When neutral interstitial F (F_{i}) in Cd4Hg2S5Te (C222) (supercell size: 24 atoms, reference: pure elements) is calculated with optB88-vdW (remark: doubtful: it includes the strain energy of another functional's geometry), the formation energy is -1.89 eV.
We ran r2SCAN on a neutral missing C atom (v_{C}) (site 2 of 2) in Hf8C3N2 (C2/m) (supercell size: 26 atoms, reference: pure elements) and found that its formation energy is 3.47 eV.